At the PBEsol level, Ta4V3C7 (R-3m) shows a formation energy from the elements of -0.58 eV per atom. At the r2SCAN level, Ag2Fe2Rh8Al3Ga (I4/mmm) (remark: doubtful: it includes the strain energy of another functional's geometry) shows a formation energy from the elements of -0.50 eV per atom. At the PBEsol level, CoPt5Ni6 (Immm) shows a formation energy from the elements of -0.07 eV per atom. According to WC, ordered Rb0.5K0.5N3 (I422) has a formation energy from the elements of -0.18 eV per atom. According to MACE-MPA-0 (machine-learned potential), Zr2Mo2SiGe (P21/m) has a formation energy from the elements of -0.68 eV per atom. According to SOGGA, CaRhAsF (P4/nmm) (remark: doubtful: it includes the strain energy of another functional's geometry) has a formation energy from the elements of -1.94 eV per atom. According to HSE06, MoW3Cr9 (R3m) has a formation energy from the elements of 0.90 eV per atom. According to N12, Pt3NiS8 (R-3m) (remark: doubtful: it includes the strain energy of another functional's geometry) has a formation energy from the elements of -0.23 eV per atom. At the HSE06 level, Zr3PAs (Cmcm) shows a formation energy from the elements of -1.13 eV per atom. At the r2SCAN+D3(BJ) level, Sb2S2Te (R-3m) shows a formation energy from the elements of -0.18 eV per atom. At the rVV10 level, a 2D form of InGa2Te3 (Cm) (1L) shows a formation energy from the elements of -0.22 eV per atom. At the r2SCAN+SOC level, Ti2PtAgAl2 (P-6m2) (remark: doubtful: it includes the strain energy of another functional's geometry) shows a formation energy from the elements of -0.57 eV per atom.